Calculated properties

a Si dangling bond (backed by two O and one Si) with added OH near the interface of SiO2 on Si(001) (model 2), 0.9 Å into the amorphous SiO2 from interface 1 by HSE06 (remark: one site in one model; a nearby site is lower; a lower state of another sort isn't counted; the site was built around H, so may be tight; a lower structure may be missing; not checked against measurements) → binding energy of OH at the defect relative to a free OH radical (positive if bound), same charge 0 before and after 5.37 eV
a Ge dangling bond (backed by two Si and one Ge) with added OH near the interface of SiO2 on relaxed Si0.5Ge0.5(001), 0.5 Å into the Si0.5Ge0.5 from interface 2 by r2SCAN (remark: one site in one model; the site was built around H, so may be tight; a lower structure may be missing; the passivant doesn't stay bonded at the defect; the defect moves or rebonds away from this site; its rebonding leaves an atom further out short of a bond; its depth differs with its charge; not checked against measurements) → binding energy of OH at the defect relative to a free OH radical (positive if bound), same charge -1 before and after 2.57 eV
Si dangling bond (backed by two Si and one O) with added OH near the interface of HfO2/SiO2 on Si(001), depth 0.5 Å in the Si, lower (001) face against SiO2, interface 4 by HSE06 (remark: one site in one model; the site was built around H, so may be tight; a lower structure may be missing; not checked against measurements) → binding energy of OH at the defect relative to a free OH radical (positive if bound), same charge 0 before and after 5.17 eV, OH dissociation energy to the free OH radical, Fermi level at the valence-band edge of silicon 4.93 eV, binding energy (positive if bound) relative to a free OH radical, Fermi level at mid-gap of Si 5.17 eV, binding energy relative to an isolated OH radical (positive if bound), EF at the Si conduction-band minimum 5.14 eV
a Ge dangling bond (backed by two Ge and one Si) with added OH near the interface of SiO2 on relaxed Si0.25Ge0.75(001), 0.5 Å into the Si0.25Ge0.75 from interface 2 by HSE06 (remark: one site in one model; the site was built around H, so may be tight; a lower structure may be missing; the passivant doesn't stay bonded at the defect; the defect moves or rebonds away from this site; its rebonding leaves an atom further out short of a bond; its depth differs with its charge; not checked against measurements) → binding energy of OH at the defect relative to a free OH radical (positive if bound), same charge -1 before and after 2.34 eV
near-interface Ga dangling bond (N3 backbonds) + OH, SiO2 on polar Al0.25Ga0.75N, 0.5 Å from interface 1 on the Al0.25Ga0.75N side, metal-face Al0.25Ga0.75N(0001) in contact with SiO2 by r2SCAN (remark: one site in one model; the site was built around H, so may be tight; a lower structure may be missing; the passivant also bonds to other atoms; not checked against measurements) → binding energy of OH at the defect relative to a free OH radical (positive if bound), same charge 0 before and after 5.41 eV, Eb(OH) relative to the isolated OH radical, Eb > 0 if bound, EF = EV of Al0.25Ga0.75N 2.96 eV, binding energy of OH relative to the free radical (positive = bound), Fermi energy at the Al0.25Ga0.75N gap centre 4.40 eV, E_bind (> 0 for bound) with respect to free OH•, EF at CBM(Al0.25Ga0.75N) 5.41 eV
Ge dangling bond with three Ge back-bonds in the presence of added OH, near the HfO2/Ge(001) interface, 0.4 Å beneath the top (001) surface of Ge in contact with HfO2, interface 1 by r2SCAN (remark: one site in one model; the site was built around H, so may be tight; a lower structure may be missing; the passivant also bonds to other atoms; includes a wider rearrangement of the stack; not checked against measurements) → binding energy of OH at the defect relative to a free OH radical (positive if bound), same charge 0 before and after 3.48 eV, OH dissociation energy to the free OH radical, Fermi level at the valence-band edge of germanium 3.40 eV, binding energy (positive if bound) relative to a free OH radical, Fermi level at mid-gap of Ge 3.27 eV, binding energy relative to an isolated OH radical (positive if bound), EF at the Ge conduction-band minimum 3.13 eV